We ran r2SCAN+D4 on monoclinic P₄O₇ in Cc and found that its ΔH_f is -1.8 eV per atom.

We ran r²SCAN on CaRh2Zn3 in P6/mmm and found that its ΔH_f is -0.5 eV per atom.

We ran GGA-PBE on hexagonal Hf₃W₂Si₃ in P6₃/mcm and found that its ΔH_f is -0.6 eV per atom.

We ran r²SCAN on WFeP2 in P63/mmc and found that its ΔH_f is -0.4 eV per atom.

We ran r²SCAN on trigonal Sc₃CoNi₂Sb₃ in P3m1 and found that its ΔH_f is -0.9 eV per atom.

We ran r2SCAN+rVV10 on RaZrS3 in Cmc21 and found that its ΔH_f is -2.1 eV per atom.

We ran r2SCAN+rVV10 on monoclinic GaSiBr₃ in P2₁/m and found that its ΔH_f is -0.7 eV per atom.

We ran r²SCAN on hexagonal Rb₂Te in P6₃/mmc and found that its ΔH_f is -1.2 eV per atom.

We ran HSE on beta-Lu₂Si₂O₇ and found that its ΔH_f is -3.3 eV per atom.

When trigonal Bi₂Hg₂Te₃ in P-3m1 is calculated with r2SCAN+rVV10, the ΔH_f is -0.1 eV per atom.

We ran r²SCAN on Dy3Au4Si4 in Immm and found that its ΔH_f is -0.8 eV per atom.

When TeO2 in P21/c is calculated with r²SCAN, the ΔH_f is -1.1 eV per atom. When TeO2 (P41212) is measured, the formation enthalpy is -77.69 kcal/mol (298 K).